First-principles data

Task: estimate the HSE06 result for V3O6(AsO4) [P-4m2].
Answer: calculated lowest direct bandgap 3.03 eV

Q: What does r2SCAN+rVV10 give for KCu2AsSe4 [I-42m]?
A: The formation energy from the elements is -0.37 eV/atom.

Task: estimate the r2SCAN result for CuAu5In(10-2) surface [P21/m].
Answer: WF 4.77 eV

Task: estimate the r2SCAN result for Cs3YAs2(010) surface [Ibam].
Answer: valence band maximum below the vacuum level 1.64 eV

Task: estimate the r2SCAN result for V4C3N [R-3m].
Answer: density 5.98 g/cc, energy relative to competing phases 122 meV atom⁻¹, energy of cohesion 6.46 eV/atom and Fermi-level density of states 0.50 per eV per atom

Q: What does HSE06 give for Sr4Ta2O9 [P-3c1]?
A: The calculated band gap E_g is 5.78 eV.
When Sr4Ta2O9 (cubic) is measured, the band gap is 4.81 eV (powder).

Q: What does r2SCAN give for MgZn2O3(10-10) surface [P31m] (remark: on (10−10), next to Mg and O)?
A: The H2 dissociation barrier starting from the gas-phase molecule at the r2SCAN level is 0.14 eV, the energy barrier for H2 dissociation from the molecularly adsorbed state (r²SCAN) is 0.34 eV, the E_TS(H2 dissociation, r²SCAN) is 0.14 eV and the E_ads(dissociated H2, adjacent fragments, r2SCAN) is 0.11 eV.

Q: What does r2SCAN+U give for VMoO3 [R-3]?
A: The modulus of rigidity (G) is 80 GPa and the elastic modulus (E) is 214 GPa.